tetragonal TiNi2Pt9 (space group P4/mmm)
functional: DFT-r2SCAN
energy above hull: 22 meV/atom
states at Fermi level: 0.97 per eV per atom
unenhanced Sommerfeld coefficient: 27.5 mJ/(mol K²)

orthorhombic SrAuNpTe3 (space group Cmcm)
functional: r2SCAN+rVV10
energy above hull: 33 meV/atom

rhombohedral Ca3CoFeO6 (space group R-3c)
functional: r2SCAN+U
energy above hull: 0.0 meV/atom
density: 4.45 g/cm³

cubic samaria
functional: DFT-r2SCAN
energy above hull: 0.0 meV/atom

monoclinic MgNi2O4 (space group C2/m)
functional: r2SCAN+U
energy above hull: 40 meV/atom

tetragonal V3Pt5 (space group P4/mmm)
functional: DFT-r2SCAN
energy above hull: 26 meV/atom

tetragonal CaZnIn5 (space group P4/mmm)
functional: DFT-r2SCAN
energy above hull: 49 meV/atom

Cs6TlTe4 (space group P63mc)
functional: r2SCAN+rVV10
energy above hull: 11 meV/atom
cohesive energy: 2.67 eV/atom
density: 4.68 g/cm³
formation energy with spin-orbit coupling: -1.112 eV/atom